Simulation summary

RPBE ΔSCF on r2SCAN+rVV10 geometries run on Ru(0001)-(2×2) with 0.25 ML of O in hcp sites, Br atom (bonded to Ti, and to 2 Ru of the surface; Br-Ti 2.61 Å, Br-surface Ru 2.60 to 2.75 Å) of intact adsorbed TiBr4, coverage 0.99 per nm² (remark: not checked against measurements; partly dissociated, with a bond stretched by over 18%; at best metastable, as a reacted form is lower; a bond of the surface opens) finished: ΔBE(Br 3d5/2) vs. Br bonded to Ti in TiBr4(g) (adsorbate-free surface work function Φ added) = -1.46 eV
PBEsol ΔSCF on r2SCAN+rVV10 geometries run on hydroxylated α-Al2O3(0001), with 15.3 bridging OH per nm², Br atom (in AlBr; bonded to Al) of the adsorbed product of the step O-H* + O-AlBr2* → (O)2AlBr* + HBr (earlier: AlBr3 monomer binds at O-H and loses Br as HBr), coverage 0.73 per nm² (remark: not checked against measurements; the product may have lower forms) finished: Br 3d5/2 BE shift (reference: Br attached to Al in AlBr3 vapor) = -3.17 eV